## Rb2KMoF6 (Fm-3m)
GGA-PBE results
largest local moment: 1.69 Bohr magnetons
net magnetization: 0.00 T
energy change from FM to the most stable non-FM ordering: -1 meV per magnetic atom

## Ca2ThS3 (P63/mmc, #194)
r2SCAN+rVV10 results
cell volume per atom: 23.0 Å3/atom

## sanmartinite (ZnWO4)
GGA-PBE results
ρ_calc: 7.61 g/cm^3
ΔE vs. competing phases: -9 meV/atom
cohesive energy: 5.59 eV per atom
experimental value: density 7.872 g/cm³ (sanmartinite (wolframite type), 298 K, X-ray density, X-ray diffraction)

## PbHfF7 (P1, #1)
r²SCAN results
ρ_calc: 6.17 g/cm^3
cohesive energy: 4.93 eV per atom

## SrNiZn (C2/m, #12)
r²SCAN results
magnetic moment: 0.00 μ_B/atom

## CaBiI3 (P21/m, #11)
r2SCAN+rVV10 results
magnetic moment: 0.00 μ_B/atom

## Sc7Ni2Te2 (Imm2, #44), no spin
r²SCAN results
cell volume per atom: 21.5 Å3/atom

## SmBiPo (Pnma)
r2SCAN+rVV10 results
remark: 4f levels left out
calculated smallest valence-to-conduction band separation at the same k-point: 0.67 eV